First-principles data

Crystal	Space group	Case	Theory	Strain energy per atom [meV atom⁻¹]	Uniaxial tensile stress (negative in compression) [GPa]
ScGaAl2N4	#156	uniaxially strained by +1% along [0001], zero transverse strain	DFT-r2SCAN	1.163	3.204